First-principles data

1. Ca3Al2As2P2 (C2/c): r2SCAN magnetic moment 0.0 μB/atom
2. MgHf6N3S6 (Cmc21), no spin: r2SCAN density 8.23 g/cm³, cohesive energy 6.28 eV/atom, states at Fermi level 0.138 per eV per atom
3. In13CmSe21 (No. 1): r2SCAN+rVV10 density 6.04 g/cm³, energy above competing phases 26 meV/atom, cohesive energy 3.47 eV/atom
4. Al8C3N4 (R3m): r2SCAN theoretical band gap 0.7 eV
5. Bi4Fe8O19 (No. 10): r2SCAN+U largest atomic moment 3.92 μB, magnetisation 0.00 T, lead of parallel spins over the best other order -166 meV per magnetic atom
6. BaSi6ON8 (No. 44): HSE06 theoretical band gap 5.6 eV
7. BaTb2Rh3Ir3 (No. 164): r2SCAN formation energy -0.6 eV/atom
8. ErOF (No. 14), Na(i) center: r2SCAN, against HSE06's band edges (remark: 4f levels left out) defect's donor level, below the conduction-band bottom 0.92 eV, defect's deepest level, from the nearer band edge 0.92 eV